First-principles data

According to DFT (r2SCAN), TaNO (space group I41md) (-1.5% biaxial strain in the (001) plane) has a unit-cell edge length a of 3.849 Å, a lattice parameter c of 10.51 Å, a crystal density of 9.003 g cm⁻³, a mean nearest-neighbour distance of 1.950 Å, a minimum first-shell distance around N of 1.960 Å and a distance from N to its farthest first-shell neighbor of 2.037 Å.
At the DFT (r2SCAN) level, Ti2Co3NiAl6 (space group I4mm) (P = 6 GPa) shows a unit-cell edge length a of 3.933 Å, a lattice parameter c of 19.34 Å, a crystal density of 5.477 g cm⁻³, a mean nearest-neighbour distance of 2.483 Å, a minimum first-shell distance around Co of 2.419 Å and a distance from Co to its farthest first-shell neighbor of 2.440 Å.
According to DFT (r2SCAN), AuCu3 (space group Pmmm) has a unit-cell edge length a of 2.700 Å, a unit-cell parameter b of 3.565 Å, a lattice parameter c of 5.430 Å, a crystal density of 12.31 g cm⁻³ and a mean nearest-neighbour distance of 2.542 Å.
According to DFT (r2SCAN), ordered Sn0.25Si0.75 (space group R3m) (-1.6% biaxial strain parallel to (0001)) has a unit-cell edge length a of 3.979 Å, a lattice parameter c of 20.04 Å, a crystal density of 3.680 g cm⁻³, a mean nearest-neighbour distance of 2.401 Å, a minimum first-shell distance around Si of 2.341 Å and a distance from Si to its farthest first-shell neighbor of 2.598 Å.
At the DFT (r2SCAN) level, ordered Sn0.25Ge0.125Si0.625 (space group P-42m) shows a unit-cell edge length a of 5.738 Å, a lattice parameter c of 5.784 Å, a crystal density of 3.928 g cm⁻³ and a mean nearest-neighbour distance of 2.447 Å.
At the DFT (r2SCAN) level, CaYSe2 (space group P4/mmm) shows a unit-cell edge length a of 4.117 Å, a lattice parameter c of 5.830 Å, a crystal density of 4.822 g cm⁻³ and a mean nearest-neighbour distance of 2.911 Å.
According to DFT-PBEsol, DyWO4 (space group Cmmm) has a unit-cell edge length a of 6.865 Å, a unit-cell parameter b of 6.954 Å, a lattice parameter c of 3.255 Å, a crystal density of 8.771 g cm⁻³ and a mean nearest-neighbour distance of 1.995 Å.
According to DFT (r2SCAN), TiNbMoCu (space group F-43m) has a unit-cell edge length a of 6.286 Å, a crystal density of 8.031 g cm⁻³, a mean nearest-neighbour distance of 2.722 Å, a minimum first-shell distance around Nb of 2.722 Å and a distance from Nb to its farthest first-shell neighbor of 2.722 Å.